a-InGaZnO4 (6.9 OH/nm²), O atom (in CH4AlO; bonded to H and Al; accepting an H bond from O) of the adsorbed product of the step O-AlMe2* + H2O → O-AlMe(OH)* + CH4 (earlier: AlMe3 monomer binds at O-H and loses Me as CH4), at a coverage of 0.86/nm² by HSE06 ΔSCF on r2SCAN+rVV10 geometries (remark: its lab check passed, but had no case like this; one small patch, and a learned potential made the glass; the surface is metastable, as it has a lower form; the product may have lower forms) => O 1s core-electron binding energy (CEBE) from the adsorbate-free substrate's vacuum level on a scale anchored to one measured line 535.61 eV, O 1s BE shift from the substrate signal 1.08 eV
α-cristobalite SiO2(101) surface with 4.9 single silanol groups per nm², surface O atom (bonded to H and Si, and to Hf of the adsorbate; level with the adsorbate-free surface's top heavy atom) beside the adsorbed product of the step O-Hf(C5H5)(NMe2)2* + NH3 → O-Hf(NH2)(NMe2)2* + CpH (earlier: HfCp(NMe2)3 binds at O-H and loses NMe2 as HNMe2), at a coverage of 0.61/nm² by r2SCAN ΔSCF on r2SCAN+rVV10 geometries (remark: its lab check passed, but had no case like this; the product may have lower forms) => O 1s core-electron binding energy (CEBE) from the adsorbate-free substrate's vacuum level on a scale anchored to one measured line 538.96 eV, O 1s BE shift from the substrate signal 0.99 eV, O 1s XPS shift due to initial-state effects, measured from the substrate's own peak 0.83 eV, relaxation contribution to the O 1s chemical shift with respect to the substrate peak 0.16 eV
bare Al(111), O atom (bonded to H and C, and to Al of the surface) of intact adsorbed EtOH, coverage 0.91 per nm² by RPBE ΔSCF on r2SCAN+rVV10 geometries (remark: its lab check passed, but had no case like this) => binding energy Eb of the oxygen 1s level with respect to the Fermi energy after calibration to one experimental line 534.04 eV
(111)-oriented bixbyite Y2O3 with a bare surface, O atom (in ClMoO2; bonded to Mo) of reacted MoO2Cl2 (split into ClMoO2 (on O and Y) and Cl (on Y)), at a coverage of 0.52/nm² by r2SCAN ΔSCF on r2SCAN+rVV10 geometries (remark: its lab check passed, but had no case like this; other products may be lower) => O 1s core-electron binding energy (CEBE) from the adsorbate-free substrate's vacuum level on a scale anchored to one measured line 535.51 eV, O 1s BE shift from the substrate signal 1.70 eV, O 1s XPS shift due to initial-state effects, measured from the substrate's own peak 1.86 eV, relaxation contribution to the O 1s chemical shift with respect to the substrate peak -0.16 eV
hydroxylated m-HfO2(-111) slab with 2.3 singly coordinated and 2.3 bridge-bonded OH groups per nm² of surface, O atom (in C9H21HfO3; bonded to C and Hf) of the adsorbed product of the step O-H* + Hf(OiPr)4 → O-Hf(OiPr)3* + iPrOH, at a coverage of 0.76/nm² by r2SCAN ΔSCF on r2SCAN+rVV10 geometries (remark: its lab check passed, but had no case like this; the product may have lower forms) => O 1s core-electron binding energy (CEBE) from the adsorbate-free substrate's vacuum level on a scale anchored to one measured line 536.37 eV, O 1s BE shift from the substrate signal 1.17 eV, O 1s XPS shift due to initial-state effects, measured from the substrate's own peak 0.41 eV, relaxation contribution to the O 1s chemical shift with respect to the substrate peak 0.76 eV
bare GaN(10-10), O atom (in ClMoO2; bonded to Mo) of the adsorbed product of the step MoO2Cl2 → MoO2Cl* + Cl*, coverage 1.01 per nm² by r2SCAN ΔSCF on r2SCAN+rVV10 geometries (remark: its lab check passed, but had no case like this; the product may have lower forms; less sure, as electrons probably drifted into a level that the hole pulls down) => O 1s core-electron binding energy (CEBE) from the adsorbate-free substrate's vacuum level on a scale anchored to one measured line 536.04 eV
clean (110) surface of InP, O atom (bonded to C, and to In of the surface) of intact adsorbed acetic acid, at a coverage of 0.68/nm² by r2SCAN ΔSCF on r2SCAN+rVV10 geometries (remark: its lab check passed, but had no case like this; less sure, as electrons probably drifted into a level that the hole pulls down) => O 1s core-electron binding energy (CEBE) from the adsorbate-free substrate's vacuum level on a scale anchored to one measured line 537.60 eV
Al2O3(0001) (α phase, clean surface), surface O atom (bonded to 3 Al, and to Si of the adsorbate; 0.1 Å above the adsorbate-free surface's top heavy atom) beside the adsorbed product of the step SiMe3(NMe2) → SiMe3* + NMe2*, at a coverage of 0.73/nm² by r2SCAN ΔSCF on r2SCAN+rVV10 geometries (remark: its lab check passed, but had no case like this; the product may have lower forms) => O 1s core-electron binding energy (CEBE) from the adsorbate-free substrate's vacuum level on a scale anchored to one measured line 536.57 eV, O 1s BE shift from the substrate signal 1.23 eV, O 1s XPS shift due to initial-state effects, measured from the substrate's own peak 1.14 eV, relaxation contribution to the O 1s chemical shift with respect to the substrate peak 0.09 eV
amorphous HfO2 film with TiN(001) top and bottom electrodes and 5.2 × 10¹⁴ cm⁻² of extra oxygen, added O atom (bonded to 1 Ti at 1.80 Å and 2 Hf at 2.17 to 2.24 Å; 1.8 Å into the amorphous HfO2 from the electrode's outer plane) at interstitial O (1.8 Å into the amorphous HfO2 from the electrode's outer plane) in a stack by PBEsol ΔSCF on r2SCAN geometries (remark: atoms' shifts narrowly missed their lab check; one small model of the interface; the stack has a lower, rebuilt form; includes a wider rearrangement of the stack; atoms move off their sites; the oxide's binding energies are probably too high) => binding energy of the oxygen 1s core level from the Fermi energy, calibrated using one experimental line 529.93 eV
Ru(0001) with one hcp-bound O atom per four top-layer Ru atoms (2×2 periodicity), surface O atom (bonded to 2 Ru, and to Si of the adsorbate; 0.6 Å above the adsorbate-free surface's top heavy atom) beside reacted SiCl4 (split into Cl2Si (on O and Ru) and 2 × Cl (on Ru)), at a coverage of 0.99/nm² by RPBE ΔSCF on r2SCAN+rVV10 geometries (remark: its lab check passed, but had no case like this; other products may be lower) => binding energy Eb of the oxygen 1s level with respect to the Fermi energy after calibration to one experimental line 529.94 eV
clean Pt(111) surface, O atom (in O3Ru; bonded to Ru, and to Pt of the surface; one of 2 alike) of the adsorbed product of the step RuO4 → RuO3* + O*, at a coverage of 0.94/nm² by r2SCAN ΔSCF on r2SCAN+rVV10 geometries (remark: its lab check passed, but had no case like this; the program warned about the relaxation's electronic state; the product may have lower forms) => binding energy Eb of the oxygen 1s level with respect to the Fermi energy after calibration to one experimental line 529.76 eV
0.25 ML O(fcc)/Ir(111)-(2×2), O atom (in O2; bonded to O, and to Ir of the surface) of reacted O3 (split into O2 (on Ir) and O (on Ir)), at a coverage of 0.98/nm² by r2SCAN ΔSCF on r2SCAN+rVV10 geometries (remark: other products may be lower) => binding energy Eb of the oxygen 1s level with respect to the Fermi energy after calibration to one experimental line 530.61 eV
clean (110) surface of NiAl, O atom (bonded to 2 O) of intact adsorbed O3, at a coverage of 1.08/nm² by RPBE ΔSCF on r2SCAN+rVV10 geometries (remark: its lab check passed, but had no case like this; at best metastable, as a reacted form is lower) => binding energy Eb of the oxygen 1s level with respect to the Fermi energy after calibration to one experimental line 531.96 eV
distorted cubic TaN(100) without adsorbates, O atom (in C5H7O; bonded to C, and to Ta of the surface) of reacted acetylacetone (enol) (split into C5H7O (on Ta) and OH (on Ta)), at a coverage of 0.65/nm² by r2SCAN ΔSCF on r2SCAN+rVV10 geometries (remark: its lab check passed, but had no case like this; the thin slab distorts; the surface is metastable, as it has a lower form; the slab is probably too thin, so it may be 0.4 eV off; other products may be lower) => binding energy Eb of the oxygen 1s level with respect to the Fermi energy after calibration to one experimental line 531.54 eV
bare CoSi2(111), ending in a Si-Co-Si trilayer, O atom (bonded to C, and to Si of the surface) of intact adsorbed acetone, coverage 0.91 per nm² by PBEsol ΔSCF on r2SCAN+rVV10 geometries (remark: its lab check passed, but had no case like this; a bond of the surface opens) => binding energy Eb of the oxygen 1s level with respect to the Fermi energy after calibration to one experimental line 530.82 eV
ZrO2(-111) (monoclinic, hydroxylated, bridging OH at 4.5 nm⁻²), O atom (bonded to C, and to Zr of the surface; accepting an H bond from O) of intact adsorbed HCOOH, at a coverage of 0.75/nm² by r2SCAN ΔSCF on r2SCAN+rVV10 geometries (remark: its lab check passed, but had no case like this; at best metastable, as a reacted form is lower; a bond of the surface opens) => O 1s core-electron binding energy (CEBE) from the adsorbate-free substrate's vacuum level on a scale anchored to one measured line 535.72 eV, O 1s BE shift from the substrate signal 1.06 eV, O 1s XPS shift due to initial-state effects, measured from the substrate's own peak 0.08 eV, relaxation contribution to the O 1s chemical shift with respect to the substrate peak 0.98 eV
HfO2/SiO2 (both amorphous) between (001)-oriented TiN electrodes with O added at an areal density of 1.7 nm⁻², O atom (bonded to 3 Hf at 2.05 to 2.25 Å; 2.9 Å from the defect's centre; 4.3 Å into the amorphous HfO2 from the electrode's outer plane) at interstitial O (2.0 Å into the amorphous HfO2 from the electrode's outer plane) in a stack by r2SCAN ΔSCF (remark: atoms' shifts narrowly missed their lab check; one small model of the interface; includes a wider rearrangement of the stack; atoms move off their sites; the oxide's binding energies are probably too high) => binding energy of the oxygen 1s core level from the Fermi energy, calibrated using one experimental line 531.07 eV
bare anatase TiO2(001), surface O atom (bonded to 3 Ti; 2.5 Å below the surface's top heavy atom; one of 9 alike) by HSE06 ΔSCF on r2SCAN+rVV10 geometries (remark: the real surface's full reconstruction is left out) => O 1s BE (vs. E_vac, one-point calibration to experiment) 535.40 eV
Si0.5Ge0.5(100)-2×1 with 1 ML of H (one on every dimer atom), O atom (in C2H5O2; bonded to H and C) of reacted acetic acid (turned into C2H5O2 (with H from the slab, on Si)), at a coverage of 0.82/nm² by PBEsol ΔSCF on r2SCAN+rVV10 geometries (remark: one random arrangement of the alloy; other products may be lower) => O 1s core-electron binding energy (CEBE) from the adsorbate-free substrate's vacuum level on a scale anchored to one measured line 537.63 eV
clean Rh(111) surface, O atom (bonded to N) of intact adsorbed N2O, at a coverage of 1.01/nm² by RPBE ΔSCF on r2SCAN+rVV10 geometries (remark: at best metastable, as a reacted form is lower) => binding energy Eb of the oxygen 1s level with respect to the Fermi energy after calibration to one experimental line 530.64 eV
4H-SiC(0001) with a full monolayer of hydrogen atop the surface silicon atoms, O atom (in OH; bonded to H, and to Si of the surface; donating an H bond to O) of reacted O3 (split into OH (with H from the slab, on Si) and HO2 (with H from the slab, on Si)), at a coverage of 1.02/nm² by HSE06 ΔSCF on r2SCAN+rVV10 geometries (remark: other products may be lower) => O 1s core-electron binding energy (CEBE) from the adsorbate-free substrate's vacuum level on a scale anchored to one measured line 536.86 eV
amorphous HfO2 between TaN(001) electrodes, O atom (bonded to 4 Hf at 2.14 to 2.81 Å and 1 Ta at 2.16 Å; 2.0 Å into the amorphous HfO2 from the electrode's outer plane) in a stack by LAK ΔSCF on r2SCAN geometries (remark: atoms' shifts narrowly missed their lab check; one small model of the interface; the oxide's binding energies are probably too high) => binding energy of the oxygen 1s core level from the Fermi energy, calibrated using one experimental line 531.06 eV
amorphous Si2N2O with 1.7 NH2, 3.4 OH and 3.4 NH per nm², surface O atom (bonded to H and Si; 1.0 Å below the surface's top heavy atom; one of 3 alike) by HSE06 ΔSCF on r2SCAN+rVV10 geometries (remark: its lab check passed, but had no case like this; one small patch, and a learned potential made the glass; the surface is metastable, as it has a lower form) => O 1s BE (vs. E_vac, one-point calibration to experiment) 537.06 eV, O 1s BE shift from the substrate signal 0.75 eV
amorphous Al2O3 film with TiN(001) top and bottom electrodes and 5.2 × 10¹⁴ cm⁻² of extra oxygen, O atom (bonded to 4 Al at 1.79 to 2.16 Å; 3.9 Å into the amorphous Al2O3 from the electrode's outer plane) in a stack by r2SCAN ΔSCF (remark: atoms' shifts narrowly missed their lab check; one small model of the interface; the stack has a lower, rebuilt form; the oxide's binding energies are probably too high) => binding energy of the oxygen 1s core level from the Fermi energy, calibrated using one experimental line 531.77 eV
bare Mo(110), O atom (in CO; bonded to C, and to 2 Mo of the surface) of the adsorbed product of the step CoCp(CO)2 → Co(C5H5)(CO)* + CO*, coverage 0.89 per nm² by RPBE ΔSCF on r2SCAN+rVV10 geometries (remark: its lab check passed, but had no case like this; the product may have lower forms) => binding energy Eb of the oxygen 1s level with respect to the Fermi energy after calibration to one experimental line 531.68 eV
bare Si(100) in the p(2×2) buckled-dimer reconstruction, O atom (bonded to H and C) of intact adsorbed CF3COOH, at a coverage of 0.85/nm² by PBEsol ΔSCF on r2SCAN+rVV10 geometries (remark: at best metastable, as a reacted form is lower) => O 1s core-electron binding energy (CEBE) from the adsorbate-free substrate's vacuum level on a scale anchored to one measured line 538.00 eV
a-Ta2O5 (4.7 OH/nm²), surface O atom (bonded to 2 Ta, and to Hf of the adsorbate; 1.9 Å below the adsorbate-free surface's top heavy atom) beside the adsorbed product of the step O-HfCl3* + H2O → O-HfCl2(OH)* + HCl (earlier: HfCl4 binds at O-H and loses Cl as HCl), at a coverage of 0.79/nm² by PBEsol ΔSCF on r2SCAN+rVV10 geometries (remark: its lab check passed, but had no case like this; one small patch, and a learned potential made the glass; the surface is metastable, as it has a lower form; the product may have lower forms) => O 1s core-electron binding energy (CEBE) from the adsorbate-free substrate's vacuum level on a scale anchored to one measured line 535.38 eV, O 1s BE shift from the substrate signal 0.04 eV